First-principles data

1. unsupported 6-cation-layer Hf0.5Zr0.5O2 (001) slab cleaved from the antipolar Pbca phase, indexed on a 10.0 × 5.2 × 5.1 Å cell, Hf and Zr in alternate planes, bare, doped with 1 Si for Hf per 53 Å² cell, dopants in the second cation layer: one-shot HSE06 on r2SCAN+rVV10 orbitals and geometries (remark: not checked against measurements; the k-mesh can miss a band edge) ionisation energy (face near the dopants) 8.55 eV, ionisation energy (far face) 7.55 eV, electron affinity (face near the dopants) 3.70 eV, electron affinity (far face) 2.71 eV, theoretical band gap (counting any surface states) 4.84 eV
2. (10-10) slab in vacuum with 6 cation layers cleaved from bulk wurtzite GaN (space group P6_3mc), bare 2×1 supercell of 33 Å² with 1 In substituting for Ga, dopants in the surface cation layer: one-shot HSE06 on r2SCAN+rVV10 orbitals and geometries (remark: not checked against measurements; the k-mesh can miss a band edge) ionisation energy (face near the dopants) 5.95 eV, ionisation energy (far face) 6.46 eV, electron affinity (face near the dopants) 3.65 eV, electron affinity (far face) 4.16 eV, theoretical band gap (counting any surface states) 2.30 eV